Q: What does r²SCAN give for NaCl-type SnSe (+2.25% biaxial strain in the (111) plane, other dimensions held)?
A: The ΔE vs. the undeformed cell is 8.868 meV atom⁻¹ and the mean biaxial stress (tension positive) is 2.470 GPa.

Task: estimate the PET-OMAD-S (machine-learned potential) result for Li12As2BiP (#44) (-2.4% uniaxial strain along [010]).
Answer: ΔE vs. the undeformed cell 2.794 meV atom⁻¹ and uniaxial stress (tension positive) -2.321 GPa

Q: What does r²SCAN give for B7As3Sb4 (#146) (-3.6% biaxial strain in the (0001) plane) (remark: doubtful: two programs disagree under PBEsol)?
A: The ΔE vs. the undeformed cell is 44.60 meV atom⁻¹.

Task: estimate the CHGNet 0.3.0 (machine-learned potential) result for ordered Ga0.75Al0.25P0.25As0.75 (#156) (-1% biaxial strain in the (10-10) plane).
Answer: ΔE vs. the undeformed cell 0.833 meV atom⁻¹ and mean biaxial stress (tension positive) -0.550 GPa

Task: estimate the EAM (force field) result for hcp Al (-1.6% uniaxial strain along [0001]).
Answer: ΔE vs. the undeformed cell 0.590 meV atom⁻¹ and uniaxial stress (tension positive) -0.678 GPa

Q: What does r²SCAN give for tetragonal beta-Bi2O3 (+1% uniaxial strain along [110], other dimensions held)?
A: The ΔE vs. the undeformed cell is 0.204 meV atom⁻¹ and the uniaxial stress (tension positive) is 0.708 GPa.

Task: estimate the MACE-MPA-0+D3(BJ) (machine-learned potential) result for 1T-HfSe2 (#164) (+1.12% shear strain between [11-20] and [1-100]).
Answer: ΔE vs. the undeformed cell 0.470 meV atom⁻¹ and τ_shear 0.561 GPa

Q: What does MEAM (force field) give for Mn3Fe2Co2 (R3m) (+1% biaxial strain in the (0001) plane)?
A: The ΔE vs. the undeformed cell is 1.969 meV atom⁻¹ and the mean biaxial stress (tension positive) is 2.620 GPa.

Task: estimate the r²SCAN result for φ-AgIn2 (I4/mcm) (-0.75% uniaxial strain along [001]) (remark: doubtful: the k-mesh, or the interpolation on it, may be too coarse).
Answer: ΔE vs. the undeformed cell 0.390 meV atom⁻¹ and uniaxial stress (tension positive) -0.400 GPa

Q: What does PET-OMat-S (machine-learned potential) give for ordered Sc3Mg0.5Zn0.5O (#225) (+0.8% biaxial strain in the (110) plane)?
A: The ΔE vs. the undeformed cell is 1.372 meV atom⁻¹ and the mean biaxial stress (tension positive) is 1.552 GPa.

Q: What does PET-MAD-S 1.6 (machine-learned potential) give for calcium tin oxide (Ca2SnO4) (#55) (+1% biaxial strain in the (100) plane)?
A: The ΔE vs. the undeformed cell is 1.988 meV atom⁻¹ and the mean biaxial stress (tension positive) is 2.444 GPa.

Q: What does r²SCAN give for lead zirconium tin oxide (Pb2ZrSnO6) (#25) (+1% biaxial strain in the (001) plane)?
A: The ΔE vs. the undeformed cell is 2.490 meV atom⁻¹ and the mean biaxial stress (tension positive) is 2.773 GPa.